Computed values

UFeRh2 (space group P4/mmm) | r²SCAN | crystal density: 13.12 g/cm^3 | E$_{hull}$ (compound itself excluded from the hull): 11 meV atom⁻¹ | cohesive energy: 5.75 eV/atom | density of states at the Fermi level: 0.81 per eV per atom
Y$_2$ZnO$_4$ (space group Fd$\bar{3}$m) | r²SCAN | crystal density: 5.13 g/cm^3 | E$_{hull}$ (compound itself excluded from the hull): 196 meV atom⁻¹ | cohesive energy: 6.05 eV/atom
Sc$_4$NiTe (space group P2$_1$/m) | r²SCAN | crystal density: 4.82 g/cm^3 | E$_{hull}$ (compound itself excluded from the hull): 22 meV atom⁻¹ | cohesive energy: 4.46 eV/atom | density of states at the Fermi level: 0.56 per eV per atom
CaCuO2 (space group P4/mmm) | r²SCAN | crystal density: 4.84 g/cm^3 | E$_{hull}$ (compound itself excluded from the hull): 8 meV atom⁻¹ | cohesive energy: 4.92 eV/atom
Ta$_2$MnOs (space group Fm$\bar{3}$m) | r²SCAN | crystal density: 16.55 g/cm^3 | E$_{hull}$ (compound itself excluded from the hull): 44 meV atom⁻¹ | cohesive energy: 7.07 eV/atom | density of states at the Fermi level: 0.62 per eV per atom
Ag$_2$GaAlO$_4$ (space group P$\bar{3}$m1) | r2SCAN+rVV10 | crystal density: 6.87 g/cm^3 | E$_{hull}$ (compound itself excluded from the hull): 8 meV atom⁻¹ | cohesive energy: 4.90 eV/atom
Tb$_2$CoAl$_4$Ge$_2$ (space group I4/mmm) | r²SCAN | crystal density: 6.34 g/cm^3 | E$_{hull}$ (compound itself excluded from the hull): -57 meV atom⁻¹ | density of states at the Fermi level: 0.20 per eV per atom
Sc$_4$Mg$_3$Cu (space group P4/mmm) | r²SCAN | crystal density: 3.00 g/cm^3 | E$_{hull}$ (compound itself excluded from the hull): 19 meV atom⁻¹ | cohesive energy: 3.22 eV/atom | density of states at the Fermi level: 0.77 per eV per atom